Relaxed structures from a DFT study of interstitial O near the interface of HfO2/SiO2 on Si(110)

They can include metastable forms and reference structures, such as a clean host or a free molecule. Learned potentials proposed many of the starting structures, and made any amorphous part.

A periodic cell (H4Hf34O131Si122), relaxed in r2SCAN:
291
Lattice="10.8885 0 0 0 11.549 0 -0.6497 0.8591 35.8661" pbc="T T T"
Si 2.404 5.838 0.151
Si 6.71 7.949 0.239
Si 2.545 9.849 0.236
Si 6.758 3.939 0.324
Si 8.021 5.976 0.252
Si 1.184 7.893 0.304
Si 7.904 10.011 0.31
Si 2.582 2.115 0.448
Si 1.227 0.207 0.545
Si 6.493 0.351 0.485
Si 8.097 2.026 0.499
Si 1.108 3.924 0.509
Si 3.928 5.94 2.063
Si 9.338 5.953 2.25
Si 5.307 7.884 2.165
Si 3.886 9.776 2.206
Si 9.334 9.825 2.238
Si 5.355 4.045 2.254
Si 10.727 7.889 2.265
Si 10.766 0.146 2.437
Si 5.176 0.184 2.357
Si 9.439 2.076 2.395
Si 3.929 2.159 2.357
Si 10.699 4.032 2.421
Si 2.596 5.96 4.098
Si 6.621 7.867 4.143
Si 6.645 0.162 4.184
Si 7.989 2.095 4.234
Si 6.663 4.045 4.209
Si 8.011 5.968 4.189
Si 1.191 7.862 4.19
Si 2.569 9.766 4.182
Si 7.998 9.782 4.178
Si 1.25 0.161 4.291
Si 2.545 2.134 4.257
Si 1.209 4.065 4.286
Si 5.284 0.174 6.08
Si 10.725 0.17 6.149
Si 3.939 2.111 6.149
Si 5.294 4.035 6.123
Si 3.925 5.951 6.077
Si 9.358 5.96 6.124
Si 5.294 7.861 6.088
Si 10.742 7.864 6.128
Si 3.944 9.784 6.106
Si 9.364 9.784 6.112
Si 9.37 2.108 6.159
Si 10.726 4.045 6.203
Si 8.004 5.944 8.045
Si 1.24 7.866 8.033
Si 6.623 7.856 8.028
Si 2.584 9.794 8.041
Si 7.982 9.783 8.029
Si 1.233 11.723 8.02
Si 6.639 11.73 7.979
Si 2.578 2.112 8.078
Si 8.006 2.11 8.09
Si 1.219 4.029 8.124
Si 6.634 4.026 8.063
Si 2.594 5.937 8.05
Si 5.241 11.743 9.845
Si 9.438 5.942 9.911
Si -0.129 7.87 9.932
Si 9.388 9.775 9.92
Si -0.178 11.711 9.864
Si 3.888 2.122 10.042
Si 9.419 2.111 10.002
Si 5.302 4.013 10.018
Si 3.906 5.916 10.037
Si 5.25 7.863 9.953
Si 3.906 9.801 10.005
Si -0.105 4.024 10.09
Si 6.731 11.762 11.599
Si 6.831 4.018 11.835
Si 8.092 5.979 11.792
Si 6.72 7.872 11.774
Si 1.115 11.714 11.769
Si 1.194 7.837 11.875
Si 2.481 9.803 11.928
Si 8.062 9.813 11.851
Si 2.476 2.068 11.974
Si 8.11 2.062 11.962
Si 2.529 5.925 12.001
Si 1.091 3.99 12.175
Si 5.547 11.479 13.51
Si 5.368 4.125 13.59
Si 5.402 7.94 13.681
Si 4.048 9.77 13.668
Si -0.158 11.711 13.711
Si 3.871 2.38 13.833
Si 4.059 6.019 13.801
Si 9.266 5.978 13.807
Si -0.138 7.802 13.791
Si 9.429 9.719 13.824
Si 9.171 1.877 14.128
Si 10.434 3.972 14.174
H 6.753 11.052 14.227
O 4.818 1.144 14.337
O 1.205 11.865 14.685
H 8.255 6.175 14.887
O 6.282 8.364 15.005
O 3.188 2.987 15.215
O 0.785 7.838 15.184
O 5.612 4.062 15.277
O 3.507 5.629 15.336
O 8.645 9.461 15.259
O 3.807 9.779 15.314
O 8.138 1.446 15.375
O 0.227 4.24 15.682
Si 4.085 4.193 15.917
Si 7.2 9.275 15.974
O 6.729 10.805 16.318
Si 1.22 11.556 16.262
O 0.381 10.179 16.42
Si 0.89 8.647 16.571
Si 7.549 0.622 16.674
Si 3.426 9.931 16.858
O 2.665 11.364 16.945
O 0.491 1.193 17.018
O 2.402 8.694 17.147
Si -0.142 4.53 17.221
O 9.394 5.42 17.375
O 7.198 8.465 17.356
O 4.046 4.072 17.502
O 6.5 1.511 17.551
O -0.064 8.032 17.693
O 8.769 11.735 17.655
O 1.055 5.284 18.019
O 10.402 3.2 18.068
O 4.503 9.917 18.071
Si 0.471 1.962 18.416
Si 8.63 5.787 18.731
O 7.038 5.905 18.67
O 1.931 2.351 19.022
Si 6.498 1.859 19.139
O 8.967 7.364 19.186
Hf 6.838 7.966 19.196
Si 10.465 8.037 19.248
O 7.312 3.208 19.383
Hf 3.632 3.767 19.394
Hf 9.109 11.178 19.501
Si 1.238 5.585 19.627
Si 4.204 9.506 19.635
O -0.109 1.04 19.653
O 4.757 7.93 19.671
O 4.99 2.111 19.78
O 2.821 5.63 19.882
O 7.705 9.665 19.867
O 7.241 0.653 19.98
O 0.57 7.023 20.012
O 10.368 9.484 19.969
O 8.993 5.026 20.115
O 2.713 9.826 20.12
O 0.571 4.399 20.496
O 5.009 4.817 20.541
O 5.214 10.163 20.715
Hf 6.989 4.595 20.756
O 6.693 6.761 21.03
Hf 1.6 1.499 21.086
O 2.977 2.995 21.175
Hf 4.473 6.676 21.433
O 9.019 11.332 21.539
Hf 6.891 10.795 21.594
O 3.167 12.059 21.79
Hf 10.088 4.689 21.941
Hf 4.58 2.137 22.001
O 3.073 8 22.028
O 0.71 11.232 21.999
O 6.379 3.092 22.079
O 9.537 7.483 22.106
Hf 2.478 10.028 22.137
Hf 9.983 9.468 22.232
O 8.068 5.061 22.555
O 7.773 9.244 22.585
O 5.647 12.033 22.633
O 9.434 2.901 22.692
O 1.002 2.193 22.843
O 3.383 5.611 22.815
Hf 7.724 7.167 22.826
O 0.508 5.582 23.009
O 0.934 8.818 22.951
O 5.591 7.434 23.117
Hf 10.125 0.908 23.24
Hf 1.768 7.016 23.467
O 3.744 2.918 23.745
Hf 7.571 2.942 23.761
O 3.778 10.053 23.757
O 8.226 1.009 23.913
O 9.771 10.515 23.896
O 5.966 4.716 24.456
Hf 3.999 4.86 24.546
Hf 4.862 8.525 24.632
O 6.28 10.152 24.64
Hf 4.966 11.704 24.587
O 6.038 1.907 24.8
Hf 1.896 2.318 24.756
O 8.32 6.78 24.768
O 3.313 7.163 24.85
O 0.177 1.164 25.021
O 3.123 0.79 25.267
O 2.061 4.302 25.281
O 0.667 6.841 25.372
Hf 8.27 10.571 25.418
O 7.95 3.553 25.657
Hf 7.138 5.481 26.021
O 5.85 7.114 26.009
O 9.727 9.265 26.02
Hf 9.784 7.381 26.134
O 8.858 12.059 26.503
O 4.497 9.269 26.614
O 5.271 11.835 26.648
Hf 6.439 2.374 26.746
O 3.874 5.443 26.654
Hf 1.728 5.702 26.813
O 1.588 2.068 26.894
O 7.367 9.839 27.076
Hf -0.117 12.085 27.057
O 4.389 2.591 27.182
O 8.566 6.172 27.341
Hf 3.249 0.817 27.419
O 6.217 4.308 27.407
O 1.732 10.861 27.386
Hf 4.446 7.365 27.469
O 0.125 4.682 27.57
O 2.435 7.572 27.614
Hf 5.728 10.226 27.93
O -0.131 7.43 27.994
Hf 1.111 9.064 28.266
Hf 4.381 4.203 28.418
O 6.799 1.689 28.534
O -0.438 1.767 28.5
O 2.441 4.581 28.482
O 10.369 10.464 28.47
Hf 1.027 3.061 28.707
O 5.353 8.522 28.95
Hf 9.759 5.691 28.979
O 4.883 6.081 29.035
O 4.293 11.461 29.024
O 2.629 1.857 29.269
O 8.017 11.32 29.64
O 8.241 4.644 29.739
Si 9.476 10.644 29.819
Si 7.298 1.187 29.972
O 0.18 4.356 30.133
O 1.723 8.991 30.078
O 4.687 3.314 30.301
O 9.144 9.175 30.301
Hf 4.1 1.162 30.599
O 8.339 2.211 30.637
O 9.745 6.759 30.65
Hf 5.343 7.228 30.644
O 6.026 0.934 30.929
O -0.494 11.464 30.862
Si 8.164 3.761 31.082
O 7.212 7.517 31.062
Si 8.769 7.906 31.201
O 3.981 8.418 31.378
Si 2.385 8.492 31.487
O 0.414 2.309 31.61
Si 0.045 3.896 31.699
Si 5.183 4.056 31.707
O 4.808 5.601 31.717
O 6.779 3.915 31.893
O 1.799 7.031 31.874
Si -0.233 0.891 32.105
O 9.387 4.092 32.12
O 3.281 11.764 32.11
O 1.11 4.647 32.654
O 9.002 8.358 32.74
O 1.971 9.498 32.673
O 4.407 3.087 32.785
O 9.274 1.111 32.91
Si 1.295 6.191 33.15
Si 2.268 11.02 33.127
O 0.85 11.785 33.095
O -0.172 6.629 33.638
Si 9.585 7.681 34.063
Si 4.35 3.035 34.416
O 2.283 6.403 34.441
Si 8.957 1.139 34.483
O 2.748 10.942 34.687
O 8.135 2.479 34.898
O 2.81 3.037 34.905
O 5.111 4.386 34.923
O 8.426 6.875 34.853
H 5.149 8.779 34.92
O 8.178 11.312 34.87
O 5.044 1.666 34.955
O -0.633 8.829 34.989
O -0.517 1.243 35.219
H -0.492 4.61 35.24

A periodic cell (H4Hf34O131Si122, charge +2), relaxed in r2SCAN:
291
Lattice="10.8885 0 0 0 11.549 0 -0.6497 0.8591 35.8661" pbc="T T T"
Si 2.368 5.814 0.171
Si 7.996 5.961 0.25
Si 2.523 9.83 0.247
Si 6.736 3.921 0.346
Si 1.158 7.875 0.321
Si 6.672 7.926 0.252
Si 7.862 9.99 0.323
Si 2.551 2.093 0.45
Si 6.459 0.332 0.515
Si 8.066 2.002 0.525
Si 1.07 3.898 0.522
Si 1.203 0.179 0.579
Si 3.89 5.909 2.088
Si 5.267 7.855 2.18
Si 3.852 9.749 2.23
Si 5.319 4.016 2.278
Si 9.304 5.928 2.26
Si 10.691 7.866 2.285
Si 9.293 9.802 2.262
Si 5.14 0.156 2.397
Si 9.399 2.045 2.431
Si 3.89 2.129 2.372
Si 10.659 4.001 2.437
Si 10.73 0.118 2.477
Si 2.551 5.924 4.12
Si 6.594 0.128 4.242
Si 6.619 4.009 4.237
Si 7.965 5.935 4.199
Si 1.149 7.831 4.215
Si 6.577 7.834 4.157
Si 2.526 9.735 4.205
Si 7.951 9.752 4.203
Si 1.204 0.124 4.343
Si 2.502 2.096 4.272
Si 7.943 2.057 4.271
Si 1.167 4.026 4.304
Si 3.872 5.91 6.105
Si 9.312 5.917 6.132
Si 5.234 7.825 6.092
Si 3.886 9.747 6.137
Si 9.31 9.746 6.144
Si 3.88 2.065 6.174
Si 9.321 2.06 6.197
Si 5.239 3.988 6.151
Si 10.672 3.998 6.213
Si 10.688 7.826 6.15
Si 5.234 11.683 6.153
Si 10.676 11.674 6.212
Si 7.937 5.903 8.038
Si 6.569 7.809 8.016
Si 7.974 2.047 8.142
Si 2.504 2.057 8.094
Si 1.147 3.979 8.138
Si 6.595 3.962 8.084
Si 2.515 5.887 8.067
Si 1.166 7.828 8.069
Si 7.926 9.736 8.065
Si 2.524 9.751 8.076
Si 1.16 11.666 8.116
Si 6.586 11.686 8.074
Si 9.347 5.908 9.912
Si 5.176 7.792 9.912
Si 5.215 3.94 10.005
Si 3.847 5.852 10.038
Si 10.691 7.831 9.985
Si 3.879 9.74 10.017
Si 9.291 9.736 9.988
Si 10.665 11.625 10.015
Si 5.2 11.692 9.976
Si 9.379 2.041 10.07
Si 3.801 2.052 10.057
Si 10.682 4.003 10.083
Si 6.589 7.796 11.744
Si 6.786 3.865 11.792
Si 7.982 5.916 11.801
Si 2.283 2.09 11.902
Si 1.211 7.774 11.883
Si 7.864 9.753 11.872
Si 1.139 11.559 11.919
Si 6.581 11.758 11.857
Si 2.503 5.837 12.015
Si 2.557 9.72 11.981
Si 8.111 1.958 12.06
Si 0.947 3.997 12.161
Si 5.132 0.506 13.649
Si 5.675 4.56 13.637
Si -0.205 7.642 13.701
Si 5.37 8.082 13.679
Si 9.233 9.41 13.733
Si 9.153 5.902 13.81
Si 4.1 9.978 13.774
Si 4.009 6.15 13.854
Si -0.089 11.065 13.867
Si 3.248 1.837 13.964
Si 10.39 3.992 14.187
Si 9.074 2.013 14.294
O 10.252 0.893 14.499
O 2.163 0.893 14.783
H 5.839 0.733 14.903
H 8.179 6.163 14.911
O 3.358 3.116 14.962
O 6.321 8.328 14.98
O 5.722 4.048 15.181
O 0.614 7.846 15.152
O 8.716 9.2 15.285
O 3.625 5.658 15.399
O 3.868 9.87 15.409
O 8.002 1.665 15.473
O 0.762 10.483 15.504
O 0.304 4.265 15.614
Si 4.189 4.184 15.876
Si 7.238 9.229 15.971
O 6.891 10.815 16.052
Si 1.584 11.866 16.146
Si 0.813 8.922 16.31
Si 7.538 0.632 16.679
Si 3.429 9.928 16.945
O 0.576 1.201 16.968
O 2.252 8.803 17.019
Si -0.039 4.565 17.167
O 2.701 11.363 17.165
O 9.532 5.501 17.326
O 4.131 3.919 17.427
O 7.126 8.541 17.387
O -0.258 8.897 17.502
O 6.398 1.358 17.581
O 8.779 11.77 17.624
O 1.222 5.295 17.859
O 10.471 3.233 17.994
O 4.523 9.826 18.102
Si 0.514 1.986 18.387
O 7.137 6.002 18.574
Si 8.726 5.874 18.671
O 1.956 2.394 18.998
O 9.113 7.46 19.037
Si 10.514 8.314 19.027
Si 6.473 1.845 19.142
Hf 6.888 7.995 19.247
O 7.284 3.215 19.268
Hf 3.655 3.805 19.387
Si 1.365 5.808 19.426
O 0.813 7.339 19.464
Hf 9.106 11.249 19.517
O -0.081 1.066 19.602
O 2.934 5.724 19.749
O 4.821 7.93 19.711
Si 4.265 9.495 19.702
O 4.98 2.119 19.781
O 7.76 9.707 19.853
O 7.254 0.688 20.012
O 9.004 5.072 20.044
O 10.394 9.594 19.998
O 2.776 9.85 20.146
O 0.589 4.805 20.396
O 5.059 4.832 20.505
Hf 7.045 4.588 20.694
O 5.302 10.163 20.737
O 6.77 6.753 20.994
Hf 1.66 1.474 21.081
O 2.999 3.032 21.142
Hf 4.546 6.684 21.465
O 9.057 11.371 21.541
Hf 6.955 10.821 21.658
O 3.23 0.526 21.785
Hf 10.144 4.86 21.912
Hf 4.619 2.178 22.007
O 6.437 3.107 22.026
O 9.632 7.387 22.046
O 3.131 8.009 22.025
O 0.765 11.231 21.978
Hf 10.048 9.461 22.212
Hf 2.532 10.036 22.173
O 8.099 5.075 22.519
O 7.891 9.207 22.524
O 9.531 2.996 22.632
O 5.688 12.074 22.62
O 1.077 2.181 22.821
O 3.456 5.619 22.818
Hf 7.795 7.152 22.819
O 0.614 5.567 23.048
O 0.982 8.812 22.952
O 5.678 7.464 23.093
Hf 10.173 0.955 23.224
Hf 1.843 7.023 23.497
O 3.791 2.944 23.733
Hf 7.65 3.014 23.718
O 3.844 10.066 23.763
O 8.285 1.09 23.854
O 9.807 10.537 23.857
O 6.034 4.748 24.427
Hf 4.067 4.876 24.566
Hf 4.953 8.546 24.64
O 6.382 10.181 24.554
Hf 5.044 11.742 24.592
O 6.095 1.949 24.77
Hf 1.948 2.333 24.763
O 8.403 6.803 24.752
O 3.409 7.179 24.841
O 0.222 1.185 25.007
O 3.193 0.81 25.26
O 2.125 4.313 25.297
O 0.746 6.857 25.382
Hf 8.349 10.552 25.424
O 8.019 3.582 25.631
Hf 7.209 5.496 26.019
O 5.917 7.126 25.997
O 9.841 9.287 26.014
Hf 9.862 7.397 26.141
O 8.9 12.064 26.483
O 4.59 9.293 26.602
O 5.379 11.844 26.636
Hf 6.51 2.386 26.724
O 3.933 5.459 26.66
Hf 1.786 5.707 26.841
O 1.639 2.065 26.888
O 7.427 9.778 27.033
Hf -0.061 12.085 27.052
O 4.449 2.594 27.171
O 8.63 6.185 27.334
Hf 3.309 0.82 27.417
O 6.271 4.321 27.378
O 1.778 10.871 27.386
Hf 4.511 7.381 27.468
O 0.182 4.682 27.581
O 2.503 7.59 27.62
Hf 5.823 10.232 27.942
O -0.06 7.423 27.993
Hf 1.158 9.073 28.274
Hf 4.448 4.199 28.419
O -0.389 1.765 28.49
O 6.836 1.751 28.538
O 2.505 4.568 28.484
O -0.483 10.464 28.476
Hf 1.074 3.06 28.709
Hf 9.799 5.682 28.988
O 4.942 6.084 29.026
O 5.409 8.536 28.952
O 4.351 11.458 29.006
O 2.669 1.835 29.26
O 8.017 11.324 29.57
O 8.28 4.633 29.735
Si 9.476 10.642 29.803
Si 7.323 1.197 29.96
O 0.219 4.342 30.143
O 1.735 8.989 30.096
O 4.704 3.3 30.309
O 9.113 9.181 30.29
Hf 4.127 1.144 30.6
O 8.373 2.197 30.648
O 9.777 6.773 30.639
Hf 5.367 7.219 30.651
O 6.055 0.926 30.92
O -0.529 11.465 30.872
Si 8.188 3.752 31.081
O 7.234 7.487 31.081
Si 8.785 7.904 31.197
O 3.994 8.401 31.375
Si 2.4 8.484 31.502
O 0.416 2.294 31.636
Si 0.063 3.884 31.709
Si 5.199 4.045 31.713
O 4.823 5.59 31.716
O 6.798 3.904 31.887
O 1.803 7.03 31.905
Si -0.246 0.88 32.12
O 9.405 4.095 32.123
O 3.286 11.771 32.124
O 1.117 4.638 32.675
O 9.027 8.355 32.736
O 2.001 9.491 32.692
O 4.424 3.083 32.803
O 9.267 1.101 32.94
Si 2.269 11.02 33.135
O 0.838 11.762 33.103
Si 1.292 6.182 33.169
O -0.175 6.613 33.673
Si 9.574 7.669 34.068
Si 4.328 3.023 34.429
Si 8.93 1.112 34.505
O 2.271 6.385 34.476
O 2.729 10.945 34.709
O 8.115 2.454 34.936
O 2.783 3.023 34.915
O 8.397 6.873 34.853
H 5.104 8.758 34.94
O 8.133 11.291 34.886
O 5.007 1.654 34.994
O 5.079 4.372 34.959
O 10.226 8.812 35.017
O -0.558 1.188 35.271
H -0.541 4.587 35.262

A periodic cell (H4Hf34O131Si122, charge +2), relaxed in r2SCAN:
291
Lattice="10.8885 0 0 0 11.549 0 -0.6497 0.8591 35.8661" pbc="T T T"
Si 2.368 5.807 0.178
Si 7.995 5.956 0.255
Si 1.158 7.87 0.327
Si 6.671 7.92 0.259
Si 2.523 9.825 0.252
Si 7.863 9.985 0.327
Si 6.736 3.916 0.353
Si 6.459 0.326 0.52
Si 8.066 1.996 0.533
Si 2.551 2.087 0.45
Si 1.069 3.892 0.526
Si 1.203 0.173 0.586
Si 3.889 5.902 2.096
Si 5.267 7.847 2.188
Si 3.852 9.742 2.236
Si 5.32 4.009 2.287
Si 9.302 5.921 2.267
Si 10.69 7.859 2.291
Si 9.292 9.795 2.267
Si 5.14 0.149 2.402
Si 9.397 2.038 2.441
Si 3.89 2.122 2.372
Si 10.658 3.994 2.442
Si 10.729 0.112 2.484
Si 2.551 5.916 4.129
Si 6.593 0.118 4.249
Si 7.964 5.927 4.209
Si 1.148 7.822 4.223
Si 6.575 7.826 4.165
Si 2.524 9.727 4.212
Si 7.95 9.743 4.209
Si 7.94 2.049 4.282
Si 2.5 2.089 4.269
Si 1.165 4.019 4.308
Si 6.616 4.002 4.251
Si 1.203 0.117 4.351
Si 3.869 5.901 6.117
Si 9.309 5.908 6.146
Si 5.232 7.817 6.101
Si 3.88 9.736 6.148
Si 3.881 2.057 6.167
Si 9.319 2.051 6.207
Si 5.239 3.98 6.169
Si 10.669 3.989 6.217
Si 10.687 7.815 6.159
Si 9.311 9.736 6.15
Si 5.228 11.671 6.16
Si 10.674 11.664 6.222
Si 6.57 7.802 8.025
Si 2.502 2.047 8.078
Si 1.143 3.966 8.142
Si 6.593 3.956 8.107
Si 2.514 5.874 8.082
Si 7.935 5.893 8.056
Si 1.155 7.809 8.085
Si 2.515 9.734 8.089
Si 7.928 9.732 8.072
Si 1.158 11.657 8.128
Si 6.584 11.676 8.08
Si 7.969 2.038 8.152
Si 5.181 7.775 9.923
Si 3.818 2.05 10.02
Si 5.232 3.933 10.045
Si 9.317 5.879 9.951
Si 10.664 7.81 9.993
Si 3.88 9.724 10.024
Si 9.296 9.734 9.995
Si 10.669 11.629 10.036
Si 5.199 11.674 9.982
Si 9.357 2.031 10.091
Si 10.669 3.988 10.082
Si 3.845 5.838 10.053
Si 6.62 7.751 11.736
Si 2.299 2.125 11.844
Si 6.716 3.84 11.909
Si 7.98 5.859 11.865
Si 1.191 7.781 11.874
Si 7.877 9.724 11.878
Si 1.171 11.588 11.933
Si 6.57 11.706 11.872
Si 2.488 5.856 12.024
Si 2.546 9.704 11.98
Si 8.068 1.936 12.075
Si 0.937 4.012 12.153
Si 5.089 0.356 13.659
Si -0.162 7.708 13.735
Si 5.41 7.997 13.664
Si 9.269 9.47 13.738
Si 3.366 1.875 13.831
Si 5.448 4.316 13.783
Si 3.999 6.115 13.844
Si 4.09 9.833 13.777
Si 9.191 5.961 13.861
Si -0.066 11.152 13.877
Si 10.384 4.014 14.177
Si 9.047 2.039 14.286
O 10.266 0.966 14.542
O 4.075 3.256 14.535
H 5.737 0.709 14.923
O 2.17 1.462 14.902
O 6.402 8.325 14.921
H 8.239 6.213 14.976
O 0.696 8.002 15.16
O 8.749 9.285 15.295
O 5.903 4.45 15.392
O 3.534 5.657 15.416
O 3.902 9.601 15.414
O 0.918 10.646 15.41
O 7.964 1.672 15.457
O 0.337 4.227 15.598
Si 7.255 9.244 15.946
Si 4.345 4.338 15.95
Si 1.724 0.493 16.092
O 6.866 10.821 16.055
Si 0.829 9.1 16.309
Si 7.514 0.644 16.673
Si 3.511 10.007 16.911
O 3.028 11.554 16.866
O 0.653 1.031 17.108
Si -0.014 4.528 17.148
O 2.191 9.083 17.153
O 9.565 5.471 17.323
O 4.033 3.809 17.384
O 7.12 8.546 17.358
O -0.303 9.017 17.451
O 6.372 1.365 17.579
O 8.757 11.8 17.625
O 1.252 5.243 17.845
O 10.49 3.176 17.941
O 4.548 9.9 18.12
Si 0.511 1.951 18.43
O 7.151 6.006 18.547
Si 8.742 5.876 18.647
O 1.942 2.383 19.047
O 9.13 7.47 18.982
Si 10.512 8.359 18.956
Si 6.455 1.844 19.141
Hf 6.888 7.996 19.216
O 7.273 3.211 19.261
O 0.837 7.383 19.325
Hf 3.628 3.802 19.407
Si 1.373 5.846 19.379
Hf 9.086 11.255 19.512
O -0.116 1.086 19.661
O 2.94 5.745 19.721
O 4.821 7.952 19.683
Si 4.269 9.52 19.703
O 4.964 2.127 19.783
O 7.743 9.707 19.842
O 7.231 0.684 20.016
O 8.997 5.079 20.028
O 10.383 9.598 19.982
O 2.78 9.879 20.147
O 0.578 4.897 20.383
O 5.056 4.842 20.473
Hf 7.043 4.594 20.676
O 5.29 10.159 20.774
O 6.763 6.761 20.974
Hf 1.656 1.474 21.108
O 2.998 3.053 21.159
Hf 4.548 6.696 21.446
O 9.049 11.365 21.537
Hf 6.951 10.817 21.669
O 3.233 0.537 21.805
Hf 10.141 4.92 21.907
Hf 4.623 2.186 22.018
O 6.432 3.122 22.018
O 9.638 7.351 22.035
O 3.131 8.015 22.008
O 0.768 11.232 21.982
Hf 10.05 9.458 22.2
Hf 2.539 10.041 22.174
O 8.085 5.083 22.508
O 7.909 9.193 22.507
O 9.537 3.028 22.629
O 5.694 12.085 22.623
O 1.077 2.188 22.837
O 3.473 5.627 22.806
Hf 7.786 7.15 22.811
O 0.981 8.809 22.941
O 0.636 5.561 23.052
O 5.679 7.475 23.081
Hf 10.168 0.966 23.225
Hf 1.853 7.026 23.492
O 3.792 2.953 23.738
Hf 7.657 3.037 23.706
O 8.287 1.112 23.846
O 3.849 10.067 23.767
O 9.802 10.54 23.843
O 6.039 4.76 24.422
O 6.397 10.186 24.533
Hf 4.073 4.886 24.563
Hf 4.963 8.551 24.639
Hf 5.054 11.748 24.595
O 8.408 6.812 24.744
O 6.096 1.961 24.765
Hf 1.952 2.337 24.772
O 3.419 7.183 24.832
O 0.222 1.184 25.009
O 3.203 0.813 25.263
O 2.132 4.317 25.3
O 0.755 6.86 25.378
Hf 8.359 10.545 25.425
O 8.024 3.592 25.624
Hf 7.215 5.503 26.017
O 5.922 7.132 25.994
O 9.862 9.293 26.011
Hf 9.871 7.4 26.135
O 8.902 12.06 26.479
O 4.601 9.3 26.6
O 5.401 11.847 26.634
Hf 6.517 2.392 26.718
O 3.937 5.466 26.659
Hf 1.79 5.709 26.844
O 1.643 2.063 26.89
O 7.433 9.759 27.022
Hf -0.058 12.083 27.052
O 4.455 2.594 27.173
O 8.638 6.189 27.328
Hf 3.316 0.821 27.419
O 6.273 4.328 27.371
O 1.78 10.873 27.388
Hf 4.517 7.386 27.469
O 0.187 4.681 27.582
O 2.51 7.596 27.619
Hf 5.839 10.233 27.943
O -0.052 7.421 27.987
Hf 1.161 9.074 28.274
Hf 4.454 4.201 28.418
O -0.387 1.765 28.488
O 6.842 1.771 28.537
O 2.511 4.564 28.482
O -0.484 10.461 28.478
Hf 1.077 3.059 28.713
Hf 9.803 5.683 28.986
O 4.946 6.087 29.025
O 5.419 8.538 28.952
O 4.36 11.458 29.003
O 2.671 1.83 29.261
O 8.012 11.328 29.55
O 8.285 4.632 29.731
Si 9.469 10.641 29.8
Si 7.325 1.203 29.954
O 0.223 4.345 30.143
O 1.731 8.985 30.097
O 4.702 3.299 30.309
O 9.089 9.184 30.288
Hf 4.13 1.142 30.601
O 8.378 2.196 30.648
O 9.779 6.78 30.631
Hf 5.368 7.216 30.654
O 6.059 0.927 30.914
O -0.544 11.464 30.874
Si 8.191 3.752 31.079
O 7.234 7.476 31.09
Si 8.782 7.903 31.199
O 3.992 8.399 31.37
Si 2.398 8.481 31.504
O 0.412 2.293 31.629
Si 0.064 3.884 31.709
Si 5.2 4.042 31.715
O 4.822 5.587 31.716
O 6.799 3.903 31.88
O 1.802 7.028 31.91
Si -0.25 0.88 32.119
O 9.406 4.098 32.119
O 3.289 11.769 32.125
O 1.119 4.635 32.675
O 9.033 8.354 32.736
O 2.001 9.491 32.692
O 4.429 3.079 32.805
O 9.267 1.104 32.944
Si 2.269 11.02 33.136
O 0.838 11.762 33.095
Si 1.291 6.179 33.175
O -0.179 6.606 33.672
Si 9.574 7.665 34.071
Si 4.329 3.018 34.433
Si 8.931 1.107 34.512
O 2.268 6.381 34.48
O 2.724 10.944 34.711
O 8.119 2.45 34.944
O 2.782 3.016 34.913
O 8.394 6.873 34.854
H 5.103 8.751 34.947
O 8.132 11.286 34.888
O 5.008 1.649 34.997
O 5.078 4.367 34.965
O 10.23 8.807 35.019
O -0.555 1.177 35.274
H -0.541 4.582 35.265
